{"formula": "N_O near the a-Al2O3/a-InGaZnO4 interface", "case": "2-coordinated site (all Al) in amorphous Al2O3, 2.6 Å away from interface 2", "xc": "hybrid DFT (HSE06)", "remark": "one site in one model; one charge is only metastable; this method missed its lab check; includes rebonding", "vertical level above valence band of amorphous InGaZnO4 (charge -1 to 0) [eV]": 1.23, "relaxation energy after the vertical transition (charge -1 to 0) [eV]": 1.44, "mass-weighted displacement ΔQ between the charge states (0/-1) [amu^½ Å]": 3.2}